Calculations on Ga4Te3Se [P3m1] (+2.25% biaxial strain in the (0001) plane, other dimensions held) with PBE+D3(BJ) yield an energy relative to the unstrained cell of 7.543 meV/atom and a mean in-plane stress, positive in tension of 1.921 GPa.

With PBEsol+SOC, we obtain for tetragonal Pb2CGe [P-4m2, tetragonal] (remark: doubtful) a mean Fermi velocity of 3.855 10⁵ m/s.

With rev-vdW-DF2, we obtain for trigonal MoW2NbS8 [P3m1, trigonal] (at p = 4 GPa) a volume of 17 Å³/atom.

Calculations on rhombohedral Ni2IrCoSi8 [R-3m, rhombohedral] with PBEsol yield a volume of 13 Å³/atom.

Calculations on cubic NiPtSi [F-43m, cubic] with SCAN yield a density of states within about 0.2 eV of the Fermi level of 0.607 states/eV per atom and a mean Fermi velocity of 6.705 10⁵ m/s.

Calculations on a sheet of SnBiSbTe4 (+3% biaxial strain in its plane) with HSE06@PBE yield an electron affinity of 4.6 eV.

Calculations on beta-BiI [C2/m] (+3.6% biaxial strain in the (100) plane, other dimensions held) with r2SCAN+D3(BJ) (remark: doubtful) yield a hole mass (harmonic mean over directions) of 0.467 m_e.

With LAK, we obtain for hexagonal MoSnSe2Te2 [P-6m2, hexagonal] a density of states within about 0.2 eV of the Fermi level of 0.287 states/eV per atom.

With PBEsol, we obtain for rhombohedral WSnLi2O6 [R3, rhombohedral] a hole mass (harmonic mean over directions) of 2.323 m_e.

Calculations on TaNbC2 [P-6] (at 7.5 GPa) with RPBE yield a density of states within about 0.4 eV of the Fermi level of 0.521 states/eV per atom.

With Stillinger-Weber (force field), we obtain for Cd2Zn2Se3Te [Pmm2] a shear modulus (Hill average) of 29.26 GPa and a Young's modulus (Hill average) of 75.46 GPa.

With PBEsol, we obtain for tetragonal Os4TlCsO12 [I-4m2, tetragonal] a density of 8.333 g/cm³ and a mean distance to the nearest neighbour of 2.024 Å.